Simulation summary

Q: What does RPBE on r²SCAN+rVV10 geometries give for a tetragonal PbTiO3(001) thin film (space group P4mm) with palladium (001) top and bottom electrodes shorted together (16 cation planes thick, ending in TiO2 below and PbO above, fcc Pd strained to fit the film, abrupt single-domain model, polarized toward the top interface) (remark: the same calculation in HSE06 missed its lab check)?
A: The n-type SBH (polarization away from the interface) is 0.99 eV, the n-type Schottky barrier with polarisation pointing towards the interface is 0.53 eV, the hole barrier Φh at the interface with negative bound polarization charge is 0.77 eV and the p-type SBH (polarization into the interface) is 1.23 eV.

Q: What does r²SCAN+rVV10 give for a shorted capacitor of polar (Pca21) Hf0.5Zr0.5O2 (001) between W(110) electrodes (8 cation planes thick, ordered alloy, at +1% biaxial strain, bcc W strained to fit the film, abrupt single-domain model, polarization counted from cubic fluorite) (remark: the same calculation in HSE06 missed its lab check)?
A: The n-type SBH (polarization away from the interface) is 1.59 eV, the n-type Schottky barrier with polarisation pointing towards the interface is 1.90 eV, the hole barrier Φh at the interface with negative bound polarization charge is 3.00 eV and the p-type SBH (polarization into the interface) is 2.69 eV.

Task: estimate the HSE06 band edges on the r²SCAN+rVV10 line-up result for a shorted capacitor of tetragonal (P4mm) PbTiO3 (001) between VO2-ended SrVO3(001) electrodes (17 cation planes thick, ending in PbO, cubic perovskite SrVO3 strained to fit the film, abrupt single-domain model) (remark: this method missed its lab check; carriers spilled into the film in r2SCAN+rVV10, so barriers and fields reflect a pinned band edge, not the interface).
Answer: n-type SBH (polarization away from the interface) 1.19 eV, n-type Schottky barrier with polarisation pointing towards the interface 0.04 eV, hole barrier Φh at the interface with negative bound polarization charge 1.71 eV and p-type SBH (polarization into the interface) 2.85 eV

Q: What does r²SCAN+rVV10 give for (111)-oriented polar orthorhombic Hf0.5Zr0.5O2 (space group Pca2_1) between short-circuited (0001)-oriented ruthenium electrodes (film thickness 6 cation planes, ordered cation arrangement, misfit strain taken up by hcp Ru, sharp interfaces, no domain walls, P measured from cubic fluorite, O-rich upper interface (+1/4 per outermost cation), P toward the lower interface) (remark: the same calculation in HSE06 missed its lab check)?
A: The n-type SBH (polarization away from the interface) is 1.90 eV, the n-type Schottky barrier with polarisation pointing towards the interface is 2.05 eV, the hole barrier Φh at the interface with negative bound polarization charge is 2.68 eV and the p-type SBH (polarization into the interface) is 2.53 eV.

Task: estimate the r²SCAN+rVV10 result for a polar o-phase (Pca21) Hf0.5Zr0.5O2 (111) layer between two grounded N-terminated VN (111) contacts (single-domain ordered-alloy slab with 6 cation planes, rock-salt-structured VN strained to match it, abrupt contacts, P = 0 for cubic fluorite) (remark: the same calculation in HSE06 missed its lab check; the electrode is strained by up to 6.9%; an electrode reconstructed).
Answer: n-type SBH (polarization away from the interface) 1.66 eV, n-type Schottky barrier with polarisation pointing towards the interface 1.51 eV, hole barrier Φh at the interface with negative bound polarization charge 2.92 eV and p-type SBH (polarization into the interface) 3.07 eV

Task: estimate the RPBE on r²SCAN+rVV10 geometries result for a polar Pca2_1 Hf0.5Zr0.5O2(001) slab between the O faces of two IrO2(100) electrodes shorted together (8 cation planes thick, ordered alloy, rutile IrO2 strained to fit the film, abrupt single-domain model, polarization counted from cubic fluorite) (remark: the same calculation in HSE06 missed its lab check; the film became distorted at an interface).
Answer: n-type SBH (polarization away from the interface) 3.16 eV, n-type Schottky barrier with polarisation pointing towards the interface 1.54 eV, hole barrier Φh at the interface with negative bound polarization charge 0.98 eV and p-type SBH (polarization into the interface) 2.60 eV

Task: estimate the PBEsol with a finer k-mesh on r²SCAN+rVV10 geometries result for a tetragonal BaTiO3(001) thin film (space group P4mm) with rhodium (001) top and bottom electrodes shorted together (17 cation planes thick, ending in TiO2, fcc Rh strained to fit the film, abrupt single-domain model) (remark: the same calculation in HSE06 missed its lab check; carriers spilled into the film in r2SCAN+rVV10, so barriers and fields reflect a pinned band edge, not the interface).
Answer: n-type SBH (polarization away from the interface) 0.24 eV, n-type Schottky barrier with polarisation pointing towards the interface -0.22 eV, hole barrier Φh at the interface with negative bound polarization charge 1.57 eV and p-type SBH (polarization into the interface) 2.03 eV

Task: estimate the PBEsol with a finer k-mesh on r²SCAN+rVV10 geometries result for a short-circuited TaN(111)/Al0.75Y0.25N(0001)/TaN(111) capacitor with a wurtzite film and N-terminated electrodes (film thickness 8 cation planes, less abundant cation ordered in zigzag chains, rock-salt-structured TaN strained in-plane to match the film, atomically sharp interfaces, single-domain state) (remark: the same calculation in HSE06 missed its lab check; the electrode is strained by up to 7.8%; an electrode reconstructed).
Answer: n-type SBH (polarization away from the interface) 0.84 eV, n-type Schottky barrier with polarisation pointing towards the interface 1.09 eV, hole barrier Φh at the interface with negative bound polarization charge 1.85 eV and p-type SBH (polarization into the interface) 1.60 eV

Q: What does RPBE on r²SCAN+rVV10 geometries give for a (001)-oriented SrIrO3/P4mm-PbZr0.5Ti0.5O3/SrIrO3 heterostructure with IrO2-terminated electrodes under short-circuit boundary conditions (17 cation planes thick, ending in PbO, ordered alloy, cubic perovskite SrIrO3 strained to fit the film, abrupt single-domain model) (remark: the same calculation in HSE06 missed its lab check; sensitive to spin)?
A: The n-type SBH (polarization away from the interface) is 1.69 eV, the n-type Schottky barrier with polarisation pointing towards the interface is 0.54 eV, the hole barrier Φh at the interface with negative bound polarization charge is 0.81 eV and the p-type SBH (polarization into the interface) is 1.96 eV.

Task: estimate the PBEsol in Quantum ESPRESSO on r²SCAN+rVV10 geometries result for a short-circuited ZrN(111)/Al0.67Sc0.33N(0001)/ZrN(111) capacitor with a wurtzite film and N-terminated electrodes (film thickness 8 cation planes, less abundant cation ordered in zigzag chains, rock-salt-structured ZrN strained in-plane to match the film, atomically sharp interfaces, single-domain state) (remark: the same calculation in HSE06 missed its lab check; an electrode reconstructed).
Answer: n-type SBH (polarization away from the interface) 1.77 eV, n-type Schottky barrier with polarisation pointing towards the interface 1.08 eV, hole barrier Φh at the interface with negative bound polarization charge 0.88 eV and p-type SBH (polarization into the interface) 1.58 eV

Q: What does spin-polarized r²SCAN+rVV10 on geometries relaxed without spin give for a short-circuited capacitor of tetragonal P4mm BaTiO3(001) with Ru-terminated RuAl(001) electrodes (17 cation layers, BaO-terminated, CsCl-type RuAl strained to match the film, abrupt interfaces, single domain) (remark: the same calculation in HSE06 missed its lab check; the electrode is strained by up to 5.9%; carriers spilled into the film in r2SCAN+rVV10, so barriers and fields reflect a pinned band edge, not the interface)?
A: The n-type SBH (polarization away from the interface) is 0.01 eV, the n-type Schottky barrier with polarisation pointing towards the interface is -0.18 eV, the hole barrier Φh at the interface with negative bound polarization charge is 2.21 eV and the p-type SBH (polarization into the interface) is 2.40 eV.

Q: What does self-consistent HSE06 on r²SCAN+rVV10 geometries give for a shorted capacitor of wurtzite AlN (0001) between Ti-ended TiN(111) electrodes (8 cation planes thick, rock-salt TiN strained to fit the film, abrupt single-domain model) (remark: the same calculation in HSE06 missed its lab check; sensitive to spin; a hybrid is unreliable in the metal)?
A: The n-type SBH (polarization away from the interface) is 2.27 eV, the n-type Schottky barrier with polarisation pointing towards the interface is 2.64 eV, the hole barrier Φh at the interface with negative bound polarization charge is 3.41 eV and the p-type SBH (polarization into the interface) is 3.04 eV.

Task: estimate the PBEsol with a finer k-mesh on r²SCAN+rVV10 geometries result for a wurtzite AlN(0001) capacitor with short-circuited Nb(110) electrodes (monodomain ferroelectric 8 cation layers thick, bcc Nb strained to be commensurate with it, sharp interfaces) (remark: the same calculation in HSE06 missed its lab check).
Answer: n-type SBH (polarization away from the interface) 1.78 eV, n-type Schottky barrier with polarisation pointing towards the interface 2.25 eV, hole barrier Φh at the interface with negative bound polarization charge 2.46 eV and p-type SBH (polarization into the interface) 1.99 eV

Q: What does TASK on r²SCAN+rVV10 geometries give for a wurtzite Al0.67Sc0.33N(0001) capacitor with short-circuited Pt(111) electrodes (tFE = 8 cation layers, ordered alloy (minority-cation zigzag chains), Pt (fcc) strained to the FE, abrupt interfaces, single domain) (remark: the same calculation in HSE06 missed its lab check)?
A: The n-type SBH (polarization away from the interface) is 2.36 eV, the n-type Schottky barrier with polarisation pointing towards the interface is 2.73 eV, the hole barrier Φh at the interface with negative bound polarization charge is 1.63 eV and the p-type SBH (polarization into the interface) is 1.26 eV.

Task: estimate the RPBE on r²SCAN+rVV10 geometries result for a short-circuited VN(111)/Al0.67Sc0.33N(0001)/VN(111) capacitor with a wurtzite film and N-terminated electrodes (film thickness 8 cation planes, less abundant cation ordered in zigzag chains, rock-salt-structured VN strained in-plane to match the film, atomically sharp interfaces, single-domain state) (remark: the same calculation in HSE06 missed its lab check; an electrode reconstructed; sensitive to spin).
Answer: n-type SBH (polarization away from the interface) 2.05 eV, n-type Schottky barrier with polarisation pointing towards the interface 1.99 eV, hole barrier Φh at the interface with negative bound polarization charge 0.80 eV and p-type SBH (polarization into the interface) 0.85 eV

Q: What does LDA on r²SCAN+rVV10 geometries give for a shorted MFM stack of WSi2(110)/o-ZrO2(001) (Pca21)/WSi2(110) (8 cation planes thick, tetragonal WSi2 strained to fit the film, abrupt single-domain model, polarization counted from cubic fluorite) (remark: the same calculation in HSE06 missed its lab check; the electrode is strained by up to 7.2%)?
A: The n-type SBH (polarization away from the interface) is 1.09 eV, the n-type Schottky barrier with polarisation pointing towards the interface is 1.71 eV, the hole barrier Φh at the interface with negative bound polarization charge is 2.73 eV and the p-type SBH (polarization into the interface) is 2.11 eV.

Q: What does HSE06 band edges on the r²SCAN+rVV10 line-up give for (0001)-oriented wurtzite-type GaN between Ti-terminated TiB2(0001) electrodes at zero bias (ferroelectric: 8 cation layers, single domain, electrodes: AlB2-type TiB2 strained to the ferroelectric, interfaces: abrupt) (remark: this method missed its lab check; the electrode is strained by up to 5.2%; carriers spilled into the film in r2SCAN+rVV10, so barriers and fields reflect a pinned band edge, not the interface; in GaN, electron barriers came out too high and hole barriers too low)?
A: The n-type SBH (polarization away from the interface) is 0.28 eV, the n-type Schottky barrier with polarisation pointing towards the interface is 1.35 eV, the hole barrier Φh at the interface with negative bound polarization charge is 2.96 eV and the p-type SBH (polarization into the interface) is 1.88 eV.

Q: What does PBEsol on r²SCAN+rVV10 geometries give for a shorted capacitor of polar (Pca21) ZrO2 (001) between B-ended ZrB2(0001) electrodes (8 cation planes thick, AlB2-type ZrB2 strained to fit the film, abrupt single-domain model, polarization counted from cubic fluorite) (remark: the same calculation in HSE06 missed its lab check)?
A: The n-type SBH (polarization away from the interface) is 1.46 eV, the n-type Schottky barrier with polarisation pointing towards the interface is 1.58 eV, the hole barrier Φh at the interface with negative bound polarization charge is 2.43 eV and the p-type SBH (polarization into the interface) is 2.31 eV.

Task: estimate the PBEsol on r²SCAN+rVV10 geometries result for a short-circuited TiN(111)/Al0.67Sc0.33N(0001)/TiN(111) capacitor with a wurtzite film and Ti-terminated electrodes (film thickness 8 cation planes, less abundant cation ordered in zigzag chains, rock-salt-structured TiN strained in-plane to match the film, atomically sharp interfaces, single-domain state) (remark: the same calculation in HSE06 missed its lab check; the electrode is strained by up to 5.6%).
Answer: n-type SBH (polarization away from the interface) 0.56 eV, n-type Schottky barrier with polarisation pointing towards the interface 1.51 eV, hole barrier Φh at the interface with negative bound polarization charge 2.36 eV and p-type SBH (polarization into the interface) 1.41 eV

Q: What does TASK on r²SCAN+rVV10 geometries give for a short-circuited capacitor of tetragonal P4mm PbTiO3(001) with Rh-terminated RhAl(001) electrodes (16 cation planes thick, ending in TiO2 below and PbO above, CsCl-type RhAl strained to fit the film, abrupt single-domain model, polarized away from the top interface) (remark: the same calculation in HSE06 missed its lab check; the electrode is strained by up to 7.8%; carriers spilled into the film in r2SCAN+rVV10, so barriers and fields reflect a pinned band edge, not the interface)?
A: The n-type SBH (polarization away from the interface) is 0.99 eV, the n-type Schottky barrier with polarisation pointing towards the interface is -0.36 eV, the hole barrier Φh at the interface with negative bound polarization charge is 1.52 eV and the p-type SBH (polarization into the interface) is 2.86 eV.

Q: What does r²SCAN+rVV10 give for a shorted MFM stack of TaN(110)/o-Hf0.5Zr0.5O2(001) (Pca21)/TaN(110) (single-domain ordered-alloy slab with 8 cation planes, rock-salt-structured TaN strained to match it, abrupt contacts, P = 0 for cubic fluorite) (remark: the same calculation in HSE06 missed its lab check)?
A: The n-type SBH (polarization away from the interface) is 1.64 eV, the n-type Schottky barrier with polarisation pointing towards the interface is 0.97 eV, the hole barrier Φh at the interface with negative bound polarization charge is 2.95 eV and the p-type SBH (polarization into the interface) is 3.63 eV.

Q: What does PBEsol on r²SCAN+rVV10 geometries give for a tetragonal PbTiO3(001) thin film (space group P4mm) with platinum (001) top and bottom electrodes shorted together (17 cation planes thick, ending in TiO2, fcc Pt strained to fit the film, abrupt single-domain model) (remark: the same calculation in HSE06 missed its lab check; a band edge may be pinned at the Fermi level)?
A: The n-type SBH (polarization away from the interface) is 0.64 eV, the n-type Schottky barrier with polarisation pointing towards the interface is 0.16 eV, the hole barrier Φh at the interface with negative bound polarization charge is 1.04 eV and the p-type SBH (polarization into the interface) is 1.52 eV.

Q: What does PBEsol with a finer k-mesh on r²SCAN+rVV10 geometries give for a wurtzite AlN(0001) capacitor with short-circuited Ag(111) electrodes (single-domain film of 8 cation layers, abrupt interfaces, fcc-Ag coherently strained to the film) (remark: the same calculation in HSE06 missed its lab check; the electrode is strained by up to 5.3%; an electrode reconstructed)?
A: The n-type SBH (polarization away from the interface) is 3.30 eV, the n-type Schottky barrier with polarisation pointing towards the interface is 2.14 eV, the hole barrier Φh at the interface with negative bound polarization charge is 0.89 eV and the p-type SBH (polarization into the interface) is 2.05 eV.

Task: estimate the PBEsol on r²SCAN+rVV10 geometries result for a short-circuited ZrN(111)/GaN(0001)/ZrN(111) capacitor with a wurtzite film and Zr-terminated electrodes (thickness 8 cation planes, B1-ZrN strained in plane to the ferroelectric, atomically sharp interfaces, monodomain) (remark: the same calculation in HSE06 missed its lab check; carriers spilled into the film in r2SCAN+rVV10, so barriers and fields reflect a pinned band edge, not the interface; in GaN, electron barriers came out too high and hole barriers too low).
Answer: n-type SBH (polarization away from the interface) -0.94 eV, n-type Schottky barrier with polarisation pointing towards the interface 0.54 eV, hole barrier Φh at the interface with negative bound polarization charge 2.81 eV and p-type SBH (polarization into the interface) 1.33 eV

Task: estimate the TASK on r²SCAN+rVV10 geometries result for a polar Pca2_1 HfO2(001) slab between the Ti faces of two TiN(111) electrodes shorted together (6-cation-layer film, NaCl-type TiN coherently strained to it, single domain, atomically abrupt interfaces, cubic fluorite as the polarization reference) (remark: the same calculation in HSE06 missed its lab check; the film is so thin that its interfaces distort its middle).
Answer: n-type SBH (polarization away from the interface) 1.50 eV, n-type Schottky barrier with polarisation pointing towards the interface 1.58 eV, hole barrier Φh at the interface with negative bound polarization charge 4.32 eV and p-type SBH (polarization into the interface) 4.24 eV

Task: estimate the PBEsol with a finer k-mesh on r²SCAN+rVV10 geometries result for a short-circuited TaC(111)/Al0.67Sc0.33N(0001)/TaC(111) capacitor with a wurtzite film and Ta-terminated electrodes (film thickness 8 cation planes, less abundant cation ordered in zigzag chains, rock-salt-structured TaC strained in-plane to match the film, atomically sharp interfaces, single-domain state) (remark: the same calculation in HSE06 missed its lab check; carriers spilled into the film in r2SCAN+rVV10, so barriers and fields reflect a pinned band edge, not the interface).
Answer: n-type SBH (polarization away from the interface) 0.69 eV, n-type Schottky barrier with polarisation pointing towards the interface -0.44 eV, hole barrier Φh at the interface with negative bound polarization charge 1.74 eV and p-type SBH (polarization into the interface) 2.87 eV

Q: What does PBEsol on r²SCAN+rVV10 geometries give for a (001)-oriented SrRuO3/P4mm-BaTiO3/SrRuO3 heterostructure with RuO2-terminated electrodes under short-circuit boundary conditions (17 cation planes thick, ending in BaO, cubic perovskite SrRuO3 strained to fit the film, abrupt single-domain model, with Sr in place of all the outermost cations at its top interface, polarized toward the top interface) (remark: the same calculation in HSE06 missed its lab check; sensitive to spin; a band edge may be pinned at the Fermi level)?
A: The n-type SBH (polarization away from the interface) is 0.78 eV, the n-type Schottky barrier with polarisation pointing towards the interface is 0.13 eV, the hole barrier Φh at the interface with negative bound polarization charge is 1.02 eV and the p-type SBH (polarization into the interface) is 1.68 eV.

Task: estimate the HSE06 band edges on the r²SCAN+rVV10 line-up result for (001)-oriented polar orthorhombic Hf0.5Zr0.5O2 (space group Pca2_1) between short-circuited (110)-oriented molybdenum electrodes (8 cation planes thick, ordered alloy, bcc Mo strained to fit the film, abrupt single-domain model, polarization counted from cubic fluorite, with 1 O added for each outermost cation at its top interface, polarized toward the top interface) (remark: this method missed its lab check).
Answer: n-type SBH (polarization away from the interface) 1.99 eV, n-type Schottky barrier with polarisation pointing towards the interface 1.97 eV, hole barrier Φh at the interface with negative bound polarization charge 3.78 eV and p-type SBH (polarization into the interface) 3.80 eV

Q: What does RPBE on r²SCAN+rVV10 geometries give for a wurtzite AlN(0001) capacitor with short-circuited V(110) electrodes (monodomain ferroelectric 8 cation layers thick, bcc V strained to be commensurate with it, sharp interfaces) (remark: the same calculation in HSE06 missed its lab check)?
A: The n-type SBH (polarization away from the interface) is 1.49 eV, the n-type Schottky barrier with polarisation pointing towards the interface is 2.50 eV, the hole barrier Φh at the interface with negative bound polarization charge is 2.88 eV and the p-type SBH (polarization into the interface) is 1.86 eV.

Q: What does spin-polarized r²SCAN+rVV10 on geometries relaxed without spin give for a (001)-oriented SrRuO3/P4mm-KNbO3/SrRuO3 heterostructure with SrO-terminated electrodes under short-circuit boundary conditions (monodomain ferroelectric of 17 cation planes with NbO2 terminations, cubic-perovskite-type SrRuO3 epitaxially strained to it, atomically sharp interfaces) (remark: the same calculation in HSE06 missed its lab check; carriers spilled into the film in r2SCAN+rVV10, so barriers and fields reflect a pinned band edge, not the interface)?
A: The n-type SBH (polarization away from the interface) is 0.03 eV, the n-type Schottky barrier with polarisation pointing towards the interface is -0.46 eV, the hole barrier Φh at the interface with negative bound polarization charge is 1.94 eV and the p-type SBH (polarization into the interface) is 2.43 eV.

Task: estimate the LDA on r²SCAN+rVV10 geometries result for a (001)-oriented SrMoO3/P4mm-PbZr0.5Ti0.5O3/SrMoO3 heterostructure with SrO-terminated electrodes under short-circuit boundary conditions (17 cation planes thick, ending in (Zr,Ti)O2, ordered alloy, cubic perovskite SrMoO3 strained to fit the film, abrupt single-domain model) (remark: the same calculation in HSE06 missed its lab check; carriers spilled into the film in r2SCAN+rVV10, so barriers and fields reflect a pinned band edge, not the interface).
Answer: n-type SBH (polarization away from the interface) 1.05 eV, n-type Schottky barrier with polarisation pointing towards the interface -0.49 eV, hole barrier Φh at the interface with negative bound polarization charge 1.32 eV and p-type SBH (polarization into the interface) 2.86 eV

Task: estimate the TASK on r²SCAN+rVV10 geometries result for a short-circuited TaN(111)/Al0.75Sc0.25N(0001)/TaN(111) capacitor with a wurtzite film and N-terminated electrodes (film thickness 8 cation planes, less abundant cation ordered in zigzag chains, rock-salt-structured TaN strained in-plane to match the film, atomically sharp interfaces, single-domain state) (remark: the same calculation in HSE06 missed its lab check; an electrode reconstructed).
Answer: n-type SBH (polarization away from the interface) 2.01 eV, n-type Schottky barrier with polarisation pointing towards the interface 2.58 eV, hole barrier Φh at the interface with negative bound polarization charge 2.90 eV and p-type SBH (polarization into the interface) 2.32 eV